First-principles data

crystal & symmetry & theory & remark & E_f [eV per atom] \\
\hline
BaSrZr2O6 & Amm2 & optB88-vdW & doubtful: it includes the strain energy of another functional's geometry & -3.8 \\
C14 Be2V & - & PW91 & doubtful: it includes the strain energy of another functional's geometry & -0.2 \\
Rb3NbO8 & I-42m, tetragonal & PBE & - & -1.4 \\
HfNbW2Mo4 & P4/mmm, tetragonal & r²SCAN & - & -0.1 \\
Na2Sr2CS & P-6, hexagonal & optB88-vdW & doubtful: it includes the strain energy of another functional's geometry & -0.4 \\
PtCo4Al7 & Pmmm & r²SCAN & doubtful: it includes the strain energy of another functional's geometry & -0.4 \\
MoSeTe & R3m & PBE+D3(BJ) & - & -0.4 \\
CdZn5O6 & P3m1, trigonal & WC & doubtful: it includes the strain energy of another functional's geometry & -1.3 \\